When MgO<sub>2</sub>Zn (space group P3m1) is calculated with r2SCAN+rVV10 (remark: doubtful: it includes the strain energy of another functional's geometry), the formation enthalpy is -2.27 eV atom⁻¹.
We ran PBEsol on O<sub>5</sub>Ta<sub>2</sub> (space group Cmmm) (remark: doubtful: it includes the strain energy of another functional's geometry) and found that its formation enthalpy is -2.90 eV atom⁻¹. As measured, O5Ta2 (phase not stated) has a formation enthalpy of -2040 kJ/mol (298 K).
We ran r2SCAN+rVV10 on a sheet of ClY (space group R-3m) (layer number N = 1) and found that its formation enthalpy is -1.71 eV atom⁻¹.
When FeNi<sub>4</sub>Pt<sub>2</sub> (space group R-3m) is calculated with PBE, the formation enthalpy is -0.01 eV atom⁻¹.
We ran SevenNet-0 (machine-learned potential) on α-OSn (space group P4/nmm) (remark: doubtful: it includes the strain energy of another functional's geometry) and found that its formation enthalpy is -1.32 eV atom⁻¹. As measured, OSn (P4/nmm) has a formation enthalpy of -280.7 kJ/mol (298 K).
When Hf<sub>2</sub>O<sub>8</sub>SiZr (space group Pmmm) is calculated with PBE, the formation enthalpy is -3.03 eV atom⁻¹.
When ZnCd3S4 (space group P-43m) is calculated with PBEsol, the formation enthalpy is -0.68 eV atom⁻¹.
We ran vdW-DF-cx on B27 SiTi (remark: doubtful: it includes the strain energy of another functional's geometry) and found that its formation enthalpy is -0.81 eV atom⁻¹. Experiment gives it a formation enthalpy of -39.2 kcal/mol (298 K).
We ran PW91 on AlGaO<sub>3</sub> (space group Pm) (remark: doubtful: it includes the strain energy of another functional's geometry) and found that its formation enthalpy is -2.40 eV atom⁻¹.
When MoNbS<sub>3</sub>Se (space group Cm) is calculated with LDA (remark: doubtful: it includes the strain energy of another functional's geometry), the formation enthalpy is -1.09 eV atom⁻¹.
We ran PBE on cubic Laves phase Al<sub>2</sub>La and found that its formation enthalpy is -0.51 eV atom⁻¹. In experiments on it, the formation enthalpy is -36 kcal/mol (298 K).
We ran PET-MAD-S 1.6 (machine-learned potential) on 1T-TiSe2 (space group P-3m1) (remark: doubtful: it includes the strain energy of another functional's geometry) and found that its formation enthalpy is -1.29 eV atom⁻¹.
We ran r2SCAN on HfO<sub>8</sub>Ti<sub>2</sub>Zr (space group C222) (remark: doubtful: it includes the strain energy of another functional's geometry) and found that its formation enthalpy is -3.57 eV atom⁻¹.
When β-quartz O<sub>2</sub>Si is calculated with r2SCAN, the formation enthalpy is -3.01 eV atom⁻¹. In experiments on O2Si (alpha quartz, P3121), the formation enthalpy is -910.94 kJ/mol.
We ran PBE on Ba<sub>4</sub>O<sub>6</sub>Zr (space group R-3c) (remark: doubtful: it includes the strain energy of another functional's geometry) and found that its formation enthalpy is -2.80 eV atom⁻¹.
We ran PBE on AlCuO<sub>4</sub>Sn (space group Imma) and found that its formation enthalpy is -1.58 eV atom⁻¹.
When In2PSb (space group R3m) is calculated with r2SCAN, the formation enthalpy is -0.25 eV atom⁻¹.
We ran r2SCAN on AsPSe<sub>3</sub>Y<sub>4</sub> (space group P-6m2) and found that its formation enthalpy is -1.66 eV atom⁻¹.
We ran PET-OMat-S (machine-learned potential) on YSc3AlN5 (space group Cm) and found that its formation enthalpy is -1.68 eV atom⁻¹.
When SnPtSe4 (space group C2/m) is calculated with rev-vdW-DF2, the formation enthalpy is -0.36 eV atom⁻¹.
When a sheet of 1T-HfSe<sub>2</sub> (layer number N = 1) is calculated with PBE (remark: doubtful: it includes the strain energy of another functional's geometry), the formation enthalpy is -1.36 eV atom⁻¹.
We ran r2SCAN+D3(BJ) on NbMoW2Se8 (space group Pmm2) and found that its formation enthalpy is -0.73 eV atom⁻¹.
When CdIrTh (space group P-62m) is calculated with PET-OMat-S (machine-learned potential), the formation enthalpy is -0.62 eV atom⁻¹.
When CuGaI<sub>4</sub> (space group C2/m) is calculated with vdW-DF-cx, the formation enthalpy is -0.69 eV atom⁻¹.